r²SCAN predicts that Sc6Ni5Cu in Cmmm has a Sc 3d PDOS at E_F (states/eV/Sc atom) of 0.59, a Ni 3d PDOS at E_F (states/eV/Ni atom) of 0.44 and a Cu 3d PDOS at E_F (states/eV/Cu atom) of 0.13.
r²SCAN gives NiSr3 in Pnma a Sr 4d PDOS at E_F (states/eV/Sr atom) of 0.53 and a Ni 3d PDOS at E_F (states/eV/Ni atom) of 0.27.
r²SCAN predicts that Y2Mn2Ni15 in R-3m has an Y 4d PDOS at E_F (states/eV/Y atom) of 0.31, a Mn 3d PDOS at E_F (states/eV/Mn atom) of 0.29 and a Ni 3d PDOS at E_F (states/eV/Ni atom) of 0.86.
r²SCAN predicts that Ag5Se2F in Cm has an Ag 4d PDOS at E_F (states/eV/Ag atom) of 0.059, a Se 4p PDOS at E_F (states/eV/Se atom) of 0.46 and a F 2p PDOS at E_F (states/eV/F atom) of 0.016.
r²SCAN predicts that protactinium metal in Fm-3m has a Pa 6d PDOS at E_F (states/eV/Pa atom) of 0.30 and a Pa 5f PDOS at E_F (states/eV/Pa atom) of 1.11.
r²SCAN+rVV10 gives kesterite-type ZnCu2GeTe4 a Cu 3d PDOS at E_F (states/eV/Cu atom) of 0.012, a Zn 3d PDOS at E_F (states/eV/Zn atom) of 0.001, a Ge 4s PDOS at E_F (states/eV/Ge atom) of 0.004, a Ge 4p PDOS at E_F (states/eV/Ge atom) of 0.001, a Te 5s PDOS at E_F (states/eV/Te atom) of 0.00 and a Te 5p PDOS at E_F (states/eV/Te atom) of 0.017.
r²SCAN gives Al4RhCaSi2 in P4/mmm a Ca 3d PDOS at E_F (states/eV/Ca atom) of 0.13, a Rh 4d PDOS at E_F (states/eV/Rh atom) of 0.096, an Al 3p PDOS at E_F (states/eV/Al atom) of 0.16 and a Si 3p PDOS at E_F (states/eV/Si atom) of 0.11.
r²SCAN gives inverse Heusler AlCoFe2 a Fe 3d PDOS at E_F (states/eV/Fe atom) of 0.86, a Co 3d PDOS at E_F (states/eV/Co atom) of 0.95 and an Al 3p PDOS at E_F (states/eV/Al atom) of 0.25.
r²SCAN predicts that BiPd4 in Imma has a Pd 4d PDOS at E_F (states/eV/Pd atom) of 0.71, a Bi 6s PDOS at E_F (states/eV/Bi atom) of 0.13 and a Bi 6p PDOS at E_F (states/eV/Bi atom) of 0.68.
r²SCAN gives MoGaAl in P1 a Mo 4d PDOS at E_F (states/eV/Mo atom) of 0.56, a Ga 4s PDOS at E_F (states/eV/Ga atom) of 0.018, a Ga 4p PDOS at E_F (states/eV/Ga atom) of 0.096 and an Al 3p PDOS at E_F (states/eV/Al atom) of 0.088.
r²SCAN predicts that Sc5Ni4Ag in P4/mmm has a Sc 3d PDOS at E_F (states/eV/Sc atom) of 0.64, a Ni 3d PDOS at E_F (states/eV/Ni atom) of 0.53 and an Ag 4d PDOS at E_F (states/eV/Ag atom) of 0.053.
r²SCAN predicts that Ga2Fe3La in P6/mmm has a La 5d PDOS at E_F (states/eV/La atom) of 0.59, a La 4f PDOS at E_F (states/eV/La atom) of 0.084, a Fe 3d PDOS at E_F (states/eV/Fe atom) of 0.83, a Ga 4s PDOS at E_F (states/eV/Ga atom) of 0.023 and a Ga 4p PDOS at E_F (states/eV/Ga atom) of 0.25.